Computed values

## ordered Ga₀.₂₅Al₀.₇₅Sb₀.₂₅As₀.₇₅ (Pmm2, No. 25)
LDA results
volume: 23.7 Å³/atom

## sodium rubidium thallium fluoride (NaRb₂TlF₆) (R-3, No. 148), -2.25% biaxial strain in the (0001) plane, other dimensions held
LDA results
calculated smallest direct gap: 3.719 eV

## Ti-W-Cu compound Ti₃WCu₂ (P4/mmm, No. 123)
HISS results
calculated band gap: 0.00 eV

## strontium gold phosphide (Sr₂AuP) (R3m, No. 160)
r²SCAN+D3(BJ) results
remark: doubtful: it includes the strain energy of another functional's geometry
energy relative to the Fm-3m structure: 62.14 meV/atom

## Mg3Y3Zn2Al (P-62m)
AM05 results
remark: doubtful: it relaxed to a cell whose proportions differ from the given one's by over 8%
density of states within about 0.2 eV of the Fermi level: 0.750 states/eV per atom

## ordered RbLi₂P₀.₅Sb₀.₅ (Pmm2, No. 25)
HSE06 results
formation energy: -0.61 eV/atom

## ordered Nb₃Mo₁.₅W₀.₅ (Amm2, No. 38)
PBEsol results
volume: 16.6 Å³/atom

## LuCuO2 (P63/mmc)
SevenNet-l3i5 (machine-learned potential) results
volume: 14.5 Å³/atom

## KRbI2O6 (Pm)
PBEsol results
formation energy: -1.06 eV/atom

## ordered CaMg₀.₅Zn₀.₅Ga₂Al (C222, No. 21)
HSE06 results
volume: 20.4 Å³/atom

## VW3CN3 (P3m1)
vdW-DF2 results
volume: 10.7 Å³/atom

## ZnInAl3 (Cm)
HSE06 results
density of states within about 0.2 eV of the Fermi level: 0.355 states/eV per atom
shear modulus (Hill average): 12.93 GPa
Young's modulus (Hill average): 36.05 GPa
Poisson's ratio (Hill average): 0.394
longitudinal speed of sound in a polycrystal: 4.092 km/s
transverse speed of sound in a polycrystal: 1.712 km/s

## ordered Ta₀.₇₅Nb₀.₂₅N (Pmm2, No. 25)
HSE06 results
calculated band gap: 0.00 eV

## In₆PAs₄Sb (P3m1, No. 156)
PET-OMAD-S (machine-learned potential) results
bulk modulus: 51 GPa

## iron cobalt silicide (Fe₂CoSi) (F-43m, No. 216), on the lattice of Fe2CoGe
PET-OMat-S (machine-learned potential) results
remark: without LO-TO splitting
highest zone-center phonon: 283 cm-1

## Ir-Cu-Zn compound Ir₂CuZn₄ (Cmmm, No. 65), on the lattice of Ir2AuZn4
BLYP results
density of states within about 0.2 eV of the Fermi level: 0.264 states/eV per atom